Calculated properties

According to r2SCAN+rVV10, SiHCl3 adsorbed on hydroxylated rutile SnO2(110), with 4.7 terminal OH and 4.7 bridging OH per nm² (coverage 0.78 per nm², intact) has a min. nonbonded d(Cl···H), Cl in adsorbate, H in surface of 2.74 Å, a largest change in d(Si–Cl) from the free to the adsorbed molecule of 0.007 Å and a largest change in d(Si–H) from the free to the adsorbed molecule of -0.007 Å.